First-principles data

According to HSE06 hybrid DFT, orthorhombic InAl₂PAs₂ (Immm) has a density of electronic states g(E) within roughly 0.2 eV on either side of the Fermi level of 0.306 states/eV per atom. At the DFT (PBEsol) level, tetragonal Co₂FeAl (P4/mmm) shows a density of electronic states g(E) within roughly 0.2 eV on either side of the Fermi level of 0.402 states/eV per atom, an avg. Fermi velocity vF of 3.948 10⁵ m/s, a spin polarisation in the vicinity of the Fermi level of 16.91 %, an isotropic shear modulus μ (Hill approximation) of 107.1 GPa, a VRH Young's modulus of 273.6 GPa and a c11 of 372.1 GPa. According to optB88-vdW, cubic CaLaIr₂ (Fm-3m) has a density of electronic states g(E) within roughly 0.2 eV on either side of the Fermi level of 0.597 states/eV per atom and an avg. Fermi velocity vF of 6.084 10⁵ m/s. According to MS-B86bl, cubic VCo (Pm-3m) has a density of electronic states g(E) within roughly 0.2 eV on either side of the Fermi level of 0.586 states/eV per atom, an avg. Fermi velocity vF of 3.038 10⁵ m/s, a spin polarisation in the vicinity of the Fermi level of 62.52 % and a largest atomic spin magnetic moment of 1.413 Bohr magnetons. At the SCAN level, tetragonal La₂ScSnN (P4/mmm) (remark: doubtful: the average over energy may be far from the value at the Fermi level itself, and can even change the other way) shows a density of electronic states g(E) within roughly 0.2 eV on either side of the Fermi level of 0.865 states/eV per atom. At the HSEsol level, Ca3AgGa2 (P4/mmm) shows a density of electronic states g(E) within roughly 0.2 eV on either side of the Fermi level of 0.405 states/eV per atom. At the vdW-DF-cx level, tetragonal YHfGe (P4/nmm) shows a density of electronic states g(E) within roughly 0.2 eV on either side of the Fermi level of 0.803 states/eV per atom. At the DFT-LDA level, orthorhombic Ca₂ScN₃ (Immm) (remark: doubtful: a missing or small moment may come from starting with too little spin, or none) shows a density of electronic states g(E) within roughly 0.2 eV on either side of the Fermi level of 0.947 states/eV per atom.